First-principles data

With DFT-HSE06, we obtain for La on Al's site next to La on Al's site in α-Al2O3 (R-3c) (charge -1, spin 1/2, about C1 symmetry, nucleus: La with 9 O at 2.17 to 3.02 Å, part of the defect, 3.29 Å from the atom with the most spin) (remark: hardly checked against measurements for such a metal; the orbital term is left out, and may be large; the isotropic part lacks core polarization) a smallest-magnitude principal value of the ¹³⁹La hyperfine tensor of 184 MHz, a ¹³⁹La A-tensor principal component (intermediate in magnitude) of 199 MHz and a largest-magnitude principal value of the ¹³⁹La hyperfine tensor of 291 MHz. With DFT-HSE06, we obtain for a La_Zr center in tetragonal O4SiZr (I41/amd) (charge 0, spin 1/2, about C1 symmetry, nucleus: La with 8 O at 2.32 to 2.48 Å, part of the defect, 4.87 Å from the atom with the most spin) (remark: the defect's images may have set the spin's place; the isotropic part lacks core polarization) a smallest-magnitude principal value of the ¹³⁹La hyperfine tensor of 4.22 MHz, a ¹³⁹La A-tensor principal component (intermediate in magnitude) of 4.29 MHz and a largest-magnitude principal value of the ¹³⁹La hyperfine tensor of 26.5 MHz. Calculations on a Fe_La center in hexagonal La2O3 (charge +3, spin 2, about C1 symmetry, nucleus: La with 7 O at 2.31 to 2.71 Å, 6.01 Å from the atom with the most spin) with DFT-HSE06 (remark: hardly checked against measurements for such a metal; this charge is never the stable one; a lower, rearranged state exists; the isotropic part lacks core polarization) yield a smallest-magnitude principal value of the ¹³⁹La hyperfine tensor of -6.42 MHz, a ¹³⁹La A-tensor principal component (intermediate in magnitude) of -6.45 MHz and a largest-magnitude principal value of the ¹³⁹La hyperfine tensor of 18.8 MHz.